Computed values

Formula, Space group, Theory, Remark, Result, experimental value
NiAsO4, I41md, r²SCAN, -, volume 9.2 Å³ per atom, -
MoTaN, P4/nmm, r²SCAN, -, formation energy -0.89 eV per atom, -
V3GeC(130) surface, Cmcm, r²SCAN, -, work function 4.53 eV, -
Y3N2, R-3m, optB86b-vdW, -, formation energy -1.51 eV per atom, -
Sn2Ag6Ba(102) surface, P4/mmm, the study of adsorption in HSE06+D4 (starting from r2SCAN+rVV10's structures), -, adsorption energy of H by HSE06+D4 -0.03 eV, -
Ru2P(100) surface, Pnma, r²SCAN, -, work function 4.79 eV, -
Ta2BaO6, P-31m, HSE06, -, calculated least direct gap 6.13 eV; calculated band gap with spin-orbit coupling 5.92 eV, "Ta2BaO6 (orthorhombic): band gap 4.1 eV; Ta2BaO6 (tetragonal, P4/mbm): band gap 3.8 eV"
BiLa3O2(101) surface, I4/mmm, r2SCAN+rVV10, -, work function 2.89 eV, -
TlAgS, Pnma, HSE06, -, calculated least direct gap 1.12 eV; density 7.55 g/cm³; energy above competing phases 13 meV/atom, -
Al2GeSe, I-42d, HSE06, -, calculated least direct gap 2.00 eV, -
Ni9Sr2Ge, Cmmm, r²SCAN, the magnetic order is undecided, largest atomic moment 0.62 μB; magnetisation 0.20 T; size of the spin polarisation at Fermi level 48 %; lead of parallel spins over the best other order 2 meV per magnetic atom, -
CdCu2SiTe2S2, C2, an optimally tuned hybrid with spin-orbit coupling, -, calculated band gap 1.73 eV, -
InBiBa2S5, Cmc21, an optimally tuned hybrid with spin-orbit coupling, -, calculated band gap 2.38 eV, "optical gap 1.55 eV (powder, 298 K, diffuse reflectance)"
AlGaSb2, P-4m2, HSE06, -, calculated least direct gap 1.26 eV, -
Al2AuNb, P4/mmm, r²SCAN, -, density 8.88 g/cm³; energy above competing phases 39 meV/atom; cohesive energy 4.70 eV/atom; states at Fermi level 0.30 per eV per atom, -
Cd5Te4Se, P3m1, r2SCANh, -, formation energy -0.64 eV per atom, -
BaLaAlO4, P212121, r²SCAN, -, density 5.83 g/cm³; energy above competing phases -12 meV/atom; cohesive energy 6.40 eV/atom, -
BiPd2Po(11-22) surface, P-6m2, r2SCAN+rVV10, -, surface energy 0.81 J/m², -
alpha-EuB2O4, -, HSE06, the magnetic order is undecided, net magnetic moment 1.00 μB per atom, -
Na3OBr(310) surface, Pm-3m, r²SCAN, -, surface energy 0.54 J/m², -
Sr7AgPd24O32, Im-3, r²SCAN, -, bulk modulus 175 GPa, -
Nb3S2, I4/mmm, r2SCAN+rVV10, -, "barrier to sliding 11.23 meV/Å²; barrier to sliding, at the harder gap if there are two 11.23 meV/Å²", -
ZnCu2SiSe2S2(110) surface, Pmn21, r²SCAN, -, surface energy 0.30 J/m², -
DyTlS2(10-14) surface, R-3m, band alignment in G0W0 (on r2SCAN's bands), 4f levels left out, ionisation energy by G0W0 5.15 eV; electron affinity by G0W0 2.59 eV, -